Calculated properties

- Al4TeSeS2 (P3m1), Cl substituting for S (site 1 of 2), 1 in 8: SevenNet-l3i5+D3(BJ) (machine-learned potential) substitution energy 0.14 eV
- CGeSi6 (P3m1, #156), arsenic atom occupying a germanium lattice site (AsGe), 1 out of 4: PBE substitution energy 0.08 eV
- ordered Sc0.5Al0.5N (P3m1, #156), oxygen atom occupying a nitrogen lattice site (ON) (site 2 of 6), 1 out of 18: PBEsol substitution energy -2.10 eV
- Cd4Se3S (P-43m), In substituting for Cd, 1 in 16: PW91 (remark: doubtful: it includes the strain energy of another functional's geometry) substitution energy 0.63 eV